Computed values

Calculations on Zr incorporated on the Nb sublattice in Nb2CP (space group P63/mmc) (sublattice concentration 1/16) with GGA-PBEsol yield an energy of substitution of -0.7 eV.
Calculations on collapsed tetragonal CaFe2As2 (space group I4/mmm) with GGA-PBEsol yield a ΔHf of -0.6 eV per atom.
With GGA-PBE, we obtain for a 2D sheet of MoTeSe (remark: doubtful: it includes the strain energy of another functional's geometry) an E_mix (reference: MoTe2 and MoSe2 sheets of the same type) of -46.74 meV atom⁻¹.
Calculations on ruthenium diselenide (RuSe2) (space group Pnnm) with HSE03 yield a calculated max. energy gap near EF of 1.163 eV and a calculated HOMO-LUMO energy gap ΔEHL of 1.163 eV. Experimentally, RuSe2 (Pa-3) has an optical gap of 1.0 eV (300 K, direct).
With GGA-PBE, we obtain for In4Al4P4SbAs3 (space group R3m) a ΔHf of -0.3 eV per atom.
Calculations on AuCuSn2 (space group P-3m1) with PET-OMat-S (machine-learned potential) yield a K0 of 74 GPa.
With DFT-LDA, we obtain for a 2D sheet of 1T-tantalum(IV) sulfide (layer count 4) a cleaving energy of 0.3 J m⁻².
With r²SCAN, we obtain for ZrVC2 (space group P4/mmm) an average DOS within approximately ±0.4 eV of the Fermi level of 0.419 states/eV per atom.
Calculations on a 2D sheet of ordered Sb2S1.5Te1.5 (space group Cm) (layer number N = 1) with PBE+D3(BJ) yield a ΔHf of -0.1 eV per atom.
Calculations on a (10-10)-oriented surface of palladium ditelluride (PdTe2) (space group P-3m1) (17.7 Å thick) with PET-MAD-S 1.6 (machine-learned potential) yield a surface formation energy of 0.3 J m⁻².
With revPBE, we obtain for the (100) surface of Pt2InAs (space group Pmn21) (7.4 Å film) an average DOS within approximately ±0.2 eV of the Fermi level of 0.379 states/eV per atom.
Calculations on a (001)-oriented surface of tetragonal caesium superoxide (space group I4/mmm) (14.3 Å thick) with GGA-PBE yield an average DOS within approximately ±0.2 eV of the Fermi level of 2.304 states/eV per atom.